Computed values

Task: estimate the SevenNet-0+D3(BJ) (machine-learned potential) result for Ca3Ga2O5Cl2 (I4/mmm).
Answer: shear modulus (Hill average) 37.44 GPa, Young's modulus (Hill average) 97.60 GPa, elastic constant C11 147.9 GPa, elastic constant C12 122.2 GPa, elastic constant C13 49.32 GPa and elastic constant C33 84.68 GPa

Q: What does MACE-MPA-0 (machine-learned potential) give for Ga7AlSb3As5 (Cm)?
A: The shear modulus (Hill average) is 27.68 GPa and the Young's modulus (Hill average) is 70.88 GPa.

Q: What does PET-MAD-S 1.6 (machine-learned potential) give for Ti3V2N5 (Immm)?
A: The shear modulus (Hill average) is 130.9 GPa, the Young's modulus (Hill average) is 339.1 GPa, the Poisson's ratio (Hill average) is 0.296, the longitudinal speed of sound in a polycrystal is 8.886 km/s, the transverse speed of sound in a polycrystal is 4.787 km/s and the elastic Debye temperature is 760.0 K.

Q: What does PET-OMat-S (machine-learned potential) give for PbVO2Se (P4/mmm)?
A: The shear modulus (Hill average) is 41.54 GPa, the Young's modulus (Hill average) is 109.4 GPa, the elastic constant C11 is 196.9 GPa, the elastic constant C12 is 175.1 GPa, the elastic constant C13 is 20.04 GPa and the elastic constant C33 is 145.4 GPa.

Q: What does SevenNet-l3i5 (machine-learned potential) give for Ni7Ge2Si2 (P3m1)?
A: The shear modulus (Hill average) is 36.04 GPa, the Young's modulus (Hill average) is 101.3 GPa, the elastic constant C11 is 261.8 GPa, the elastic constant C12 is 185.8 GPa, the elastic constant C13 is 118.9 GPa and the elastic constant C33 is 255.4 GPa.

Q: What does PET-MAD-S 1.6 (machine-learned potential) give for TaMo5 (P2/m)?
A: The shear modulus (Hill average) is 94.35 GPa and the Young's modulus (Hill average) is 239.8 GPa.

Q: What does SevenNet-l3i5 (machine-learned potential) give for NbMo (Pm-3m)?
A: The shear modulus (Hill average) is 41.56 GPa, the Young's modulus (Hill average) is 117.3 GPa, the elastic constant C11 is 283.8 GPa, the elastic constant C12 is 187.8 GPa, the elastic constant C44 is 37.74 GPa and the Poisson's ratio (Hill average) is 0.411.

Task: estimate the MACE-MPA-0 (machine-learned potential) result for SrPbSn2O6 (Pmm2).
Answer: shear modulus (Hill average) 71.65 GPa, Young's modulus (Hill average) 179.0 GPa, Poisson's ratio (Hill average) 0.249, longitudinal speed of sound in a polycrystal 5.387 km/s, transverse speed of sound in a polycrystal 3.113 km/s and elastic Debye temperature 425.8 K

Q: What does PET-OMat-S (machine-learned potential) give for PdNi2 (Immm)?
A: The shear modulus (Hill average) is 67.43 GPa, the Young's modulus (Hill average) is 180.5 GPa, the Poisson's ratio (Hill average) is 0.338, the longitudinal speed of sound in a polycrystal is 5.258 km/s, the transverse speed of sound in a polycrystal is 2.599 km/s and the elastic Debye temperature is 375.2 K.

Task: estimate the PET-OMat-S (machine-learned potential) result for BaSn2Bi2 (P-3m1).
Answer: shear modulus (Hill average) 4.48 GPa, Young's modulus (Hill average) 12.67 GPa, elastic constant C11 38.76 GPa, elastic constant C12 36.15 GPa, elastic constant C13 15.54 GPa and elastic constant C33 25.76 GPa

Task: estimate the SevenNet-0 (machine-learned potential) result for Ti4TaCN4 (Imm2).
Answer: shear modulus (Hill average) 137.9 GPa and Young's modulus (Hill average) 356.1 GPa

Q: What does PBEsol give for ordered HgS0.6Se0.4 (I-4m2)?
A: The shear modulus (Hill average) is 15.01 GPa, the Young's modulus (Hill average) is 41.36 GPa, the elastic constant C11 is 83.30 GPa, the elastic constant C12 is 35.94 GPa, the elastic constant C13 is 51.16 GPa and the elastic constant C33 is 66.13 GPa.

Q: What does LDA give for cubic perovskite PbTiO3?
A: The shear modulus (Hill average) is 105.1 GPa, the Young's modulus (Hill average) is 269.2 GPa, the elastic constant C11 is 347.1 GPa, the elastic constant C12 is 133.7 GPa and the elastic constant C44 is 104.0 GPa.
As measured, it has a C11 of 234 GPa (cubic paraelectric, 783 K) and a C44 of 62 GPa (cubic paraelectric, 783 K). As measured, PbTiO3 (P4mm) has a Young's modulus of 81 GPa (298 K).

Task: estimate the PET-OMat-S (machine-learned potential) result for TiTaCSi (R3m).
Answer: shear modulus (Hill average) 41.64 GPa, Young's modulus (Hill average) 115.6 GPa, elastic constant C11 251.1 GPa, elastic constant C12 120.1 GPa, elastic constant C13 134.1 GPa and elastic constant C33 283.3 GPa

Task: estimate the SevenNet-l3i5 (machine-learned potential) result for ordered Ge0.3Si0.7 (Cm).
Answer: shear modulus (Hill average) 43.06 GPa, Young's modulus (Hill average) 110.3 GPa, Poisson's ratio (Hill average) 0.281, Vickers hardness (empirical estimate) 6.502 GPa, longitudinal speed of sound in a polycrystal 6.619 km/s and transverse speed of sound in a polycrystal 3.654 km/s

Q: What does PET-OMat-S (machine-learned potential) give for PdAs2O6 (P-31m)?
A: The shear modulus (Hill average) is 62.19 GPa, the Young's modulus (Hill average) is 161.5 GPa, the elastic constant C11 is 299.5 GPa, the elastic constant C12 is 130.7 GPa, the elastic constant C13 is 66.03 GPa and the elastic constant C33 is 160.3 GPa.

Task: estimate the EAM (force field) result for MgAg (P3m1).
Answer: shear modulus (Hill average) 19.51 GPa, Young's modulus (Hill average) 52.87 GPa, elastic constant C11 90.55 GPa, elastic constant C12 55.37 GPa, elastic constant C13 37.19 GPa and elastic constant C33 106.6 GPa

Q: What does optB88-vdW give for HfSn3S7Se (Pm)?
A: The shear modulus (Hill average) is 19.63 GPa, the Young's modulus (Hill average) is 49.30 GPa and the Poisson's ratio (Hill average) is 0.256.

Task: estimate the MACE-MPA-0 (machine-learned potential) result for Pd3Ir3GeSi2 (P-6).
Answer: shear modulus (Hill average) 68.15 GPa, Young's modulus (Hill average) 184.9 GPa, elastic constant C11 319.8 GPa, elastic constant C12 185.2 GPa, elastic constant C13 179.3 GPa and elastic constant C33 239.8 GPa

Task: estimate the PET-OMat-S (machine-learned potential) result for Ir4GeSi3 (Pm).
Answer: shear modulus (Hill average) 78.98 GPa and Young's modulus (Hill average) 209.1 GPa

Q: What does PET-OMat-S (machine-learned potential) give for PtNi2GaAl2 (Cmmm)?
A: The shear modulus (Hill average) is 44.08 GPa and the Young's modulus (Hill average) is 121.2 GPa.

Task: estimate the PBEsol result for PbSe (Fm-3m) (constrained to the BaSe lattice).
Answer: shear modulus (Hill average) 17.97 GPa, Young's modulus (Hill average) 40.13 GPa, elastic constant C11 42.16 GPa, elastic constant C12 5.09 GPa and elastic constant C44 17.60 GPa
Experiment gives unstrained PbSe (clausthalite, Fm-3m) a Young's modulus of 66.9 GPa. Experiment gives unstrained PbSe (rock salt, Fm-3m) a shear modulus of 25.3 GPa (ultrasonic sound velocity).

Q: What does PET-OMat-S (machine-learned potential) give for ZrWB4 (P-6m2)?
A: The shear modulus (Hill average) is 192.0 GPa, the Young's modulus (Hill average) is 459.7 GPa, the elastic constant C11 is 485.8 GPa, the elastic constant C12 is 100.5 GPa, the elastic constant C13 is 134.8 GPa and the elastic constant C33 is 578.6 GPa.

Task: estimate the PET-OMAD-S (machine-learned potential) result for InAl4Sb5 (R3m).
Answer: shear modulus (Hill average) 27.02 GPa, Young's modulus (Hill average) 68.57 GPa, elastic constant C11 91.05 GPa, elastic constant C12 31.18 GPa, elastic constant C13 25.94 GPa and elastic constant C33 96.67 GPa

Q: What does PET-OMat-S (machine-learned potential) give for Fe (Fm-3m)?
A: The shear modulus (Hill average) is 99.93 GPa, the Young's modulus (Hill average) is 229.5 GPa, the elastic constant C11 is 168.7 GPa, the elastic constant C12 is 78.71 GPa, the elastic constant C44 is 169.1 GPa and the Poisson's ratio (Hill average) is 0.148.
When Fe (Im-3m) is measured, the Young's modulus is 210 GPa (welded). When Fe (bcc, Im-3m) is measured, the shear modulus is 81.6 GPa. When Fe (α, Im-3m) is measured, the Poisson's ratio is 0.29 (298 K).

Task: estimate the EAM (force field) result for Pt (Fm-3m).
Answer: shear modulus (Hill average) 62.12 GPa, Young's modulus (Hill average) 173.6 GPa, elastic constant C11 341.8 GPa, elastic constant C12 250.0 GPa and elastic constant C44 76.07 GPa
Measurements on it find a shear modulus of 61 GPa (polycrystal, 291 K, pure, cast), a Young's modulus of 172 GPa (fcc), a C11 of 346.7 GPa (single crystal, 300 K), a C12 of 250.7 GPa (cubic, single crystal) and a C44 of 76.5 GPa (fcc).

Q: What does PET-OMat-S (machine-learned potential) give for SiO2 (R32)?
A: The shear modulus (Hill average) is 27.68 GPa, the Young's modulus (Hill average) is 72.69 GPa, the elastic constant C11 is 77.39 GPa, the elastic constant C12 is 29.54 GPa, the elastic constant C13 is 61.52 GPa and the elastic constant C33 is 227.8 GPa.
In experiments on SiO2 (amorphous), the Young's modulus is 75 GPa (fibre). In experiments on SiO2 (amorphous, silica glass), the shear modulus is 31.2 GPa.

Q: What does MACE-MPA-0 (machine-learned potential) give for V2NbCN2 (Pm)?
A: The shear modulus (Hill average) is 77.55 GPa and the Young's modulus (Hill average) is 212.3 GPa.

Task: estimate the MACE-MPA-0 (machine-learned potential) result for ZnB2ZrO6 (R-3).
Answer: shear modulus (Hill average) 61.04 GPa, Young's modulus (Hill average) 159.3 GPa, elastic constant C11 288.1 GPa, elastic constant C12 114.7 GPa, elastic constant C13 80.52 GPa and elastic constant C33 162.4 GPa

Q: What does PET-OMAD-S (machine-learned potential) give for WMo3Ir2Pt2 (Pmm2)?
A: The shear modulus (Hill average) is 146.0 GPa and the Young's modulus (Hill average) is 378.2 GPa.

Task: estimate the GFN1-xTB (tight binding) result for ordered Ge0.125Si0.875 (Pm).
Answer: shear modulus (Hill average) 43.25 GPa and Young's modulus (Hill average) 110.3 GPa

Task: estimate the PBEsol result for Li3NbS4 (P-43m).
Answer: shear modulus (Hill average) 6.46 GPa, Young's modulus (Hill average) 16.32 GPa, elastic constant C11 31.57 GPa, elastic constant C12 1.46 GPa and elastic constant C44 3.36 GPa